DFT results

Q: What does r2SCANh give for BaSrZr2SeS5 (P21/m)?
A: The theoretical band gap is 1.16 eV.

Q: What does GGA-PBEsol give for PaH (Fm-3m)?
A: The theoretical band gap is 0.00 eV.

Q: What does HSE give for BeNH (beryllium imide) (P4/nmm)?
A: The theoretical band gap is 4.65 eV.

Q: What does HSE give for calcium metaborate(I)?
A: The theoretical band gap is 7.02 eV.

Q: What does r²SCAN give for Ti3NbN4 (P-3m1)?
A: The theoretical band gap is 0.00 eV.

Task: estimate the HSE result for Mg3Y3N5 (P63/mmc).
Answer: theoretical band gap 1.93 eV

Task: estimate the HSE result for In2SeS2 (R-3m).
Answer: theoretical band gap 1.06 eV

Task: estimate the HSE06+D3 result for WTeSe (P-6m2).
Answer: theoretical band gap 1.12 eV

Task: estimate the G0W0 with spin-orbit coupling result for WN2 (tungsten dinitride) (P-6m2).
Answer: theoretical band gap 1.32 eV

Task: estimate the r2SCANh result for MoTiMgO6 (P3).
Answer: theoretical band gap 4.15 eV

Task: estimate the r²SCAN result for BiCs2Sb (P21/c).
Answer: theoretical band gap 0.66 eV

Task: estimate the DD-RSH-CAM with spin-orbit coupling result for PdBe2O3 (P42/mmc).
Answer: theoretical band gap 3.38 eV

Q: What does HSE give for ScAsTe3 (Pnma)?
A: The theoretical band gap is 0.78 eV.

Q: What does HSE give for 24R-SiC (R3m)?
A: The theoretical band gap is 2.61 eV.
Experimentally, it has a band gap of 2.73 eV (24R, 8 K, exciton energy gap).

Q: What does HSE give for In3SbTe3 (Cm)?
A: The theoretical band gap is 0.76 eV.

Task: estimate the r²SCAN result for NbNiB (Pnma).
Answer: theoretical band gap 0.00 eV

Q: What does HSE give for AgGaTe2 (silver gallium telluride) (Pna21)?
A: The theoretical band gap is 1.29 eV.
In the lab, AgGaTe2 (chalcopyrite, I-42d) shows a band gap of 1.31 eV (300 K, direct).

Task: estimate the HSE result for GeSi2N4 (R-3).
Answer: theoretical band gap 5.30 eV

Task: estimate the HSE result for BAsO3 (P212121).
Answer: theoretical band gap 6.24 eV

Task: estimate the r²SCAN result for VBiTeO6 (P21212).
Answer: theoretical band gap 1.59 eV

Task: estimate the HSE result for NF3·HF (Cm).
Answer: theoretical band gap 8.22 eV

Task: estimate the HSE result for Cu6TaNbTe8 (F-43m).
Answer: theoretical band gap 1.66 eV

Task: estimate the HSE result for Mg2NaK3Si2O8 (Pc).
Answer: theoretical band gap 5.85 eV

Task: estimate the HSE result for WAsS (R-3m).
Answer: theoretical band gap 0.75 eV